Computed values

the reaction CH3CO* → CH3* + CO* on Mo(111); harmonic transition-state theory on optB88-vdW//rev-vdW-DF2 (remark: the same calculation in rev-vdW-DF2 missed its lab check on barriers); log10 of the forward rate constant in s⁻¹ at 200 °C 6.5; log10 of the forward rate constant in s⁻¹ at 300 °C 7.7; log10 of the forward rate constant in s⁻¹ at 400 °C 8.6; log10 of the reverse rate coefficient in s⁻¹ per surface site at 300 °C, for unit coverages of the reacting species 3.8
clean β-Si3N4(0001) slab, band of the antisymmetric C-H stretch of CH2 bonded to C and N (one mode per cell) at the reacting site after the step Hf(NEtMe)4 → Hf(NEtMe)3* + NEtMe*, 1.5 nm² cell; DFT (PBEsol) (remark: the product may have lower forms); average length of the stretching bonds 1.117 Å
the reaction CH3OH* → CH3* + OH* on Mo/N-terminated β-Mo2N(001); r2SCAN+rVV10//rev-vdW-DF2 (remark: the same calculation in rev-vdW-DF2 missed its lab check; may include the slab's own magnetism); activation barrier relative to the adsorbed reactant 1.20 eV; transition-state level on the energy profile, with the gas-phase reactant as zero 0.10 eV
mercury in place of an palladium atom in amorphous Pd78Cu6Si16, mean over sites; RPBE on r2SCAN geometries (remark: the same calculation in r2SCAN missed its lab check; a learned potential made the glass; only 2 sites gave a value; sites were chosen for an easy hop of the host's atom); ΔQ relative to Pd self-diffusion (ΔE_m − E_b, vacancy mechanism, E_b > 0 for attraction) -0.27 eV